Calculated properties

## hexagonal ordered Ta$_{0.5}$Nb$_{0.5}$Pd$_3$ in P$\bar{6}$m2, No. 187, (11$\bar{2}$0)-plane biaxial strain: -1%
r2SCAN+SOC results
calculated band gap: 0.00 eV

## orthorhombic Au$_2$CuAlTe$_4$ in Aem2, No. 39
rMS-RPBEl results
density of states within about 0.4 eV of the Fermi level: 0.521 states/eV per atom

## Ni2Co7 in Immm, +2% biaxial strain in the (100) plane, other dimensions held
r2SCAN results
net magnetic moment: 1.61 μB per atom

## In3TeSeS2 in P-1, no. 2, P-1 site ordering, fraction of unlike pairs = 80%
MS0 results
remark: doubtful: it includes the strain energy of another functional's geometry
formation energy: -0.43 eV per atom

## monoclinic Co$_4$Ni$_3$Ru in P2/m, No. 10
MACE-MPA-0 (machine-learned potential) results
remark: without LO-TO splitting
highest zone-center phonon frequency: 252 cm⁻¹

## trigonal Cs$_6$OSe$_2$ in P$\bar{3}$m1, No. 164
LDA results
hole mass (harmonic mean over directions): 1.022 m_e

## orthorhombic Zr$_2$FeCo$_2$ in Immm, No. 71
EAM (force field) results
volume: 14.9 Å³ per atom

## hexagonal La$_2$PtAs$_2$ in P6$_3$/mmc, No. 194, (0001)-plane biaxial strain: -1.5%
PET-OMAD-S (machine-learned potential) results
volume: 24.3 Å³ per atom

## Fe4AuGeC2 in P-6m2
PBEsol+DMFT results
largest lasting moment of a d shell in the paramagnet: 1.194 μB
largest instantaneous moment of a d shell: 2.018 μB
mass enhancement of the quasiparticles: 2.522

## ZnV2Se4 in C2/m, +1.5% biaxial strain in the (001) plane
PBEsol+DMFT results
largest lasting moment of a d shell in the paramagnet: 1.001 μB
largest instantaneous moment of a d shell: 2.074 μB
mass enhancement of the quasiparticles: 2.133

## BaAg2SiS3Se in Cmm2
vdW-DF-C09 results
hole mass (harmonic mean over directions): 0.505 m_e

## tetragonal ZrNH in P4$_2$/mmc, No. 131
LAK results
remark: doubtful: it includes the strain energy of another functional's geometry
energy relative to the F-43m order: 283.1 meV/atom

## rock-salt scandium monobismuthide in Fm$\bar{3}$m, No. 225
vdW-DF2 results
density of states within about 0.4 eV of the Fermi level: 0.250 states/eV per atom

## Hg2Zn4SeTe5 in P3m1
PBEsol results
remark: without LO-TO splitting
highest zone-center phonon frequency: 217 cm⁻¹

## HfGeO4 in Cmmm
HSE06@PBE results
calculated band gap: 3.44 eV

## cubic VRu$_3$ in Pm$\bar{3}$m, No. 221
r2SCAN results
formation energy: -0.09 eV per atom

## CoPt2Ni5 in I4/mmm
EAM (force field) results
volume: 11.7 Å³ per atom

## tetragonal Ca$_6$SnSiO$_2$ in P4/mmm, No. 123, (110)-plane biaxial strain: -1.2%
HSE06 results
calculated smallest direct gap: 0.313 eV

## triclinic La$_2$AgAuO$_4$ in P$\bar{1}$, No. 2, +2% strain along [010], no Poisson relaxation
SCAN results
calculated smallest direct gap: 2.135 eV

## monoclinic Ge$_2$Bi$_2$Te$_5$ in Cm, No. 8
HSE06 results
calculated smallest direct gap: 0.597 eV

## MgSnBi2 in No. 59
r2SCAN results
density: 8.011 g/cm³
mean distance to the nearest neighbour: 3.097 Å
lattice constant a: 3.468 Å
lattice constant b: 6.188 Å
lattice constant c: 10.84 Å
mean distance from the Mg site to its 8 nearest neighbours: 3.216 Å

## trigonal MnTiSb$_2$ in P$\bar{3}$m1, No. 164, 120° spin spiral
LDA results
density of states within about 0.4 eV of the Fermi level: 0.995 states/eV per atom
largest spin moment on one atom: 2.714 μB
energy relative to the parallel start: 88.46 meV per Mn atom

## C20H8Cl4N2 in P21/c
r2SCAN+D3(BJ) results
lattice constant b: 12.05 Å
lattice constant c: 17.05 Å
density: 1.756 g/cm³
mean distance to the nearest neighbour: 1.274 Å
β of the conventional cell: 97.79 °
shortest distance from Cl to its first shell of neighbours: 1.719 Å

## Pb2Cd2SnSe5 in P-1, at 3 GPa
r2SCAN results
mean electron effective mass: 0.32 electron masses

## Pb2SnZnS4 in P4/mmm
PET-MAD-S 1.6 (machine-learned potential) results
shear modulus (Hill average): 23.85 GPa
Young's modulus (Hill average): 62.13 GPa
elastic constant C11: 88.24 GPa
elastic constant C12: 52.85 GPa
elastic constant C13: 22.24 GPa
elastic constant C33: 101.8 GPa

## tetragonal TaPt$_2$Al$_5$ in I4/mmm, No. 139
HSE06 results
formation energy: -0.71 eV per atom

## orthorhombic ZrNb$_6$Au in Amm2, No. 38
r2SCAN results
density: 9.547 g/cm³
mean distance to the nearest neighbour: 2.833 Å
lattice constant a: 3.384 Å
lattice constant b: 9.327 Å
lattice constant c: 9.321 Å
mean distance from the Zr site to its 14 nearest neighbours: 3.098 Å

## rhombohedral HgCoS$_2$ in R$\bar{3}$m, No. 166
PBEsol+DMFT results
largest lasting moment of a d shell in the paramagnet: 0.129 μB
largest instantaneous moment of a d shell: 1.337 μB
mass enhancement of the quasiparticles: 1.150

## triclinic C$_{23}$H$_{11}$F$_5$O$_2$S$_2$ in P$\bar{1}$, No. 2, at 0.5 GPa
r2SCAN+D3(BJ) results
lowest optical phonon at the zone centre (negative if imaginary): 35.29 cm⁻¹

## tetragonal HfPd$_2$In in P4/mmm, No. 123, -0.75% [100] uniaxial strain
r2SCAN+SOC results
density of states within about 0.2 eV of the Fermi level: 0.458 states/eV per atom
mean Fermi velocity: 4.407 10⁵ m/s
energy relative to the unstrained cell: 0.289 meV/atom
uniaxial stress, positive in tension: -0.615 GPa

## Li4HF3 in Pm-3m, -1.5% uniaxial strain along [111]
PET-MAD-S 1.6+D3(BJ) (machine-learned potential) results
volume: 7.7 Å³ per atom

## tetragonal Hf$_2$GeSiO$_8$ in I$\bar{4}$, No. 82, (001)-plane biaxial strain: +1.5%
HSE06@PBE results
calculated band gap: 6.40 eV